CsPH2 (Imm2)
functional: hybrid DFT (HSE06)
lowest optical-branch frequency at the BZ center (negative for an imaginary mode): 72.46 cm-1

BaHg2 (Imma)
functional: DFT (PBEsol)
remark: without LO-TO splitting
top zone-centre optical mode: 101 cm-1

LiAgIn2SeS3 (P1)
functional: DFT (PBEsol)
hole effective mass m_h* harmonically averaged over directions: 0.382 m₀
Hill shear modulus: 15.50 GPa
isotropic Young's modulus in the Voigt–Reuss–Hill (VRH) scheme: 41.86 GPa
ω_max(Γ) of the simulation cell: 362.6 cm-1
E_mix (ref. LiAgIn2S4 and LiAgIn2Se4, both I-4): 1.593 meV/atom
Poisson's ratio (Voigt–Reuss–Hill average): 0.350

Ba3ZrAl2O9 (P-3m1)
functional: hybrid DFT (HSE06)
formation energy from the elements: -2.73 eV per atom

YCu2Al (R-3m)
functional: HSEsol
calculated E_g: 0.00 eV

cubic antiperovskite Ni3InC
functional: DFT (r2SCAN)
remark: without LO-TO splitting
top zone-centre optical mode: 541 cm-1

V2Ru2Co3Pt (Fmmm)
functional: AM05
remark: doubtful: it includes the strain energy of another functional's geometry
formation energy from the elements: -0.21 eV per atom

ScOCl (Pmmn)
functional: r2SCAN+D3(BJ)
lowest optical-branch frequency at the BZ center (negative for an imaginary mode): 82.25 cm-1

Ti3N (P6322)
functional: DFT (r2SCAN)
remark: without LO-TO splitting
top zone-centre optical mode: 581 cm-1

SrAg2Se2 (P-3m1)
functional: PET-OMAD-S (machine-learned potential)
elastic tensor component C44: 9.99 GPa
Poisson's ratio (Voigt–Reuss–Hill average): 0.367
longitudinal sound velocity v_l (polycrystalline): 3.380 km/s
v_t (polycrystal): 1.550 km/s
Θ_D (elastic): 181.0 K

Al3PSb2 (Imm2), +4.5% equibiaxial strain in (001)
functional: DFT (r2SCAN)
average volume per atom: 27.3 Å3/atom

Lu2CN2O2 (P63/mmc), on the lattice of Y2CN2O2
functional: DFT (PBEsol)
remark: without LO-TO splitting
top zone-centre optical mode: 2167 cm-1